LaGaBi₂ (No. 191), crystal structure from r2SCAN | GGA-PBEsol (remark: without dispersion, so weakly bound layers or chains may lie too far apart) | Sharvin conductance per unit area through the (0001) plane: 0.325 ×10¹⁵ S/m² | Sharvin conductance per unit area through the (101̄0) plane: 0.178 ×10¹⁵ S/m² | Sharvin conductance per unit area through the (112̄0) plane: 0.178 ×10¹⁵ S/m² | Sharvin conductance per unit area through the (101̄1) plane: 0.309 ×10¹⁵ S/m²